formula & space group & case & functional & remark & result & lab value \\
\hline
CsCl-type LaHg & Pm-3m & +3% biaxial strain in the (001) plane & PBEsol+SOC & - & electronic DOS in a window of about ±0.2 eV centered on the Fermi energy 1.322 states/eV per atom; mean Fermi speed 3.419 10⁵ m/s; average in-plane stress (tensile positive) 0.977 GPa & - \\
Ge4SnS3Te2 & I4mm & - & DFT (LDA) & - & ΔH_f -0.22 eV atom⁻¹ & - \\
titania & Fm-3m & cell parameters taken from ZrO2 & DFT-PBE & - & electron effective mass 0.97 m_e & unstrained TiO2 (anatase, I41/amd): electron mass 1 m_e (smallest effective mass, slightly oxygen-deficient) \\
ZrNbCN & R3m & - & DFT-PBE & - & electronic DOS in a window of about ±0.2 eV centered on the Fermi energy 0.347 states/eV per atom; mean Fermi speed 6.437 10⁵ m/s & - \\
RuAl2 & P4/mmm & - & MACE-MPA-0 (machine-learned potential) & - & G_H 73.32 GPa; isotropic Young's modulus in the Voigt–Reuss–Hill (VRH) scheme 184.5 GPa; elastic tensor component C11 226.6 GPa; elastic tensor component C12 47.15 GPa; elastic tensor component C13 79.09 GPa; elastic tensor component C33 299.3 GPa & - \\
SnSSe & P21/m & +1.6% (100) biaxial strain & rVV10 & - & average volume per atom 25.7 Å^3/atom & - \\
EuZn2Ge2 & I4/mmm & cell parameters taken from EuNi2Ge2 & DFT-PBE & doubtful & electronic DOS in a window of about ±0.2 eV centered on the Fermi energy 0.384 states/eV per atom; spin polarisation in the vicinity of the Fermi level 34.91 % & - \\
manganese(II) telluride & P63/mmc & +2% (0001) biaxial strain & SevenNet-l3i5 (machine-learned potential) & doubtful: it relaxed to a cell whose proportions differ from the given one's by over 8% & energy relative to the unstrained structure 5.527 meV atom⁻¹; average in-plane stress (tensile positive) 1.961 GPa & - \\